breakdown of CH2NH2 already adsorbed on Al-terminated θ-CuAl2(001) into co-products CH2* and NH2* / rev-vdW-DF2 (remark: not checked against measurements) / ΔEr (each adsorbed species calculated separately) -1.29 eV
amorphous InZnO_x (In/Zn = 5/1), nearest metal to an H on metal at interstitial H (charge -1) / HSE06 on r2SCAN geometries (remark: such values missed their lab check, which had only other elements; a learned potential made the glass; some sites include a lasting rearrangement of the glass; most sites probably have a lower form) / mean abs(C_Q) of ¹¹⁵In over 7 sites where the atom is In 169 MHz / lowest absolute value of C_Q(¹¹⁵In) across 7 sites occupied by indium 82 MHz / maximum magnitude of the ¹¹⁵In quadrupolar coupling constant C_Q over 7 In sites 228 MHz / spread (1 s.d.) in the absolute value of the nuclear quadrupole coupling constant C_Q of ¹¹⁵In among 7 sites where the atom is indium 52 MHz / size of the quadrupole coupling C_Q of ¹¹⁵In (mean over the 3 sites where it's bonded to 4 O and 1 H) 161 MHz / size of the quadrupole coupling C_Q of ¹¹⁵In (mean over the 4 sites where it's bonded to 5 O and 1 H) 175 MHz
second transition state in the aqueous oxidation of the Ge-Si bond of Ge(SiH3)(OH)2-SiH3 (a cluster model of SiGe) by H2O2, 2 further explicit waters, etchant at 1 mol/L, multistep oxidation; at this point: H transfer / B3LYP-D4/C-PCM / r(Ge–Si_leaving) 2.430 angstrom / absolute value of the imaginary frequency 407 1/cm
perovskite SrTiO3:Y,Al (3 Y_Sr + 3 Al_Ti per 8 f.u.), single quasirandom supercell, lattice fixed at its zero-stress parameters, P1 symmetry, a ≤ b ≤ c in pseudocubic notation, single-domain state at 0 K / r2SCAN+rVV10 with PBEsol's Born charges and ε∞ (remark: this method missed its lab check; the cell is polar, so this may be a frozen ferroelectric's response; omits the quantum motion that keeps real SrTiO3 non-polar) / ΔD/(ε0 ΔE) along a between E = ±1 MV/cm 80.7 / polarization change ΔP along a under 1 MV/cm applied in the dielectrically stiffer sense 6.52 μC/cm2 / capacitive energy density at an a-axis electric field of 1 MV/cm with the stiffer polarity 2.92 J/cm³ / induced dipole moment per unit volume along a at 1 MV/cm (softer bias polarity) 7.58 μC/cm2 / energy storage density (ESD) at 1 MV/cm in the softer of the ±a directions 3.45 J/cm³
hexagonal tantalum nitride (space group P-6m2), randomly distributed N vacancies, concentration 6% on the nitrogen sublattice, 2.9 per 100 sites overall / DFT (PBEsol) / ρ_calc 15.2 g/cc / volumetric strain with respect to the ideal crystal with an equal number of sites (error bar of at least 0.5 percentage points) -0.2 %
HfO2 on Si(001), Si atom (bonded to 4 Si at 2.35 to 2.36 Å; 8.6 Å into the Si from the interface) in a stack / PBEsol ΔSCF on HSE06 geometries (remark: atoms' shifts narrowly missed their lab check; one small model of the interface; the frozen core made Si's shifts 12% too large in test molecules) / Si 2p XPS peak shift towards higher binding energy from the average position inside the elemental silicon 0.01 eV / Si 2p binding-energy shift in the initial-state approximation, referenced to the mean line inside the silicon 0.01 eV / screening contribution to the Si 2p binding energy shift relative to the average in the interior of the Si layer 0.00 eV
interstitial hydrogen in amorphous indium gallium zinc oxide (In:Ga:Zn = 3:1:2), mean across samples / HSE06 (relaxed in HSE06) (remark: a learned potential made the glass; the activation energy is too high, to judge by measurements) / percolation threshold energy for long-range hopping above the most stable site, charge state +1 1.30 eV
bare (010) surface of NiSi (space group Pnma, b < a and b < c), surface Ni atom (bonded to 4 Si, and to Cl of the adsorbate; 0.2 Å above the adsorbate-free surface's top heavy atom) beside reacted SiH2Cl2 (split into ClH2Si (on Ni and Si) and Cl (on Si)), adsorbed at a surface density of 0.89 × 10¹⁴ per cm² / r2SCAN ΔSCF on r2SCAN+rVV10 geometries (remark: its lab check passed, but had no case like this; the thin slab distorts; the surface is metastable, as it has a lower form; its calibration, in a metal, may not carry over; other products may be lower) / nickel 2p3/2 electron binding energy below the Fermi level after calibration against a single experimental peak 852.81 eV
gaseous SeH(tBu), name: (tert-butyl)hydridoselenium / CCSD(T)//ωB97X-D3(BJ) (remark: not checked against measurements; the ion is at best metastable) / adiabatic electron affinity (anion is a weakly bound complex of fragments) -0.18 eV / negative-ion vertical detachment energy (ion made up of loosely held fragments) 2.35 eV
tetragonal (P42/nmc) phase of Hf0.75Zr0.25O2 doped with La on 6.25% of cation sites, with 1.56% of the O sites vacant for charge compensation, fully relaxed, single Hf23Zr7La2O63 SQS / r2SCAN+rVV10 (remark: not checked against measurements; the tetragonal cell is distorted, and is tetragonal only on average; the atoms moved further after the cell was relaxed, which leaves some stress) / shortest pseudocubic lattice parameter 5.110 angstrom / intermediate edge length of the pseudocubic cell 5.119 angstrom / max(apc, bpc, cpc) 5.175 angstrom
the intermediate in the aqueous cleavage of the Ga-O bond of Ga(OH)2(H2O)-OZn(OH)(H2O)2 (a cluster model of an oxide of In, Ga, Zn or Sn, such as IGZO or ITO) by F⁻, 3 further explicit waters, etchant at 1 mol/L, a path on which the metal first binds the new group; at this point: with the bond whole and a new group other than water on the metal / ωB97M-V/SMD//B3LYP-D4 / Wiberg bond index (WBI) for the Ga-O bond to the departing group 0.54 / intrinsic atomic orbital (IAO) charge on the Ga center 1.32 e / IAO charge on the leaving O -0.97 e / WBI(Ga–F, new bond) 0.42
amorphous SiO2 with 4.1 OH/nm², reaction [C11H19O2]* + Hf(NMe2)4 → NMe2* + [C11H19O2]Hf(NMe2)3 (Hf(NMe2)4 = tetrakis(dimethylamido)hafnium) at a full inhibitor layer of 2,2,6,6-tetramethyl-3,5-heptanedione (enol) (bound by Hthd + OH* → C11H19O2* + H2O; 1.4 per nm²), 1.45 nm² surface unit cell, gas-phase pressure of 10 Pa / transition-state theory on r2SCAN+rVV10 (remark: not checked against measurements; a higher saddle may lie on the way; one patch of a glass that a learned potential made; the reference layer relaxed to a lower form; the slab has a lower form; with estimated vibrations) / log10 A (s⁻¹), reaction from the adsorbed state, 250 °C 9.9 / log10(k/s⁻¹) from the adsorbed state at 250 °C -21.7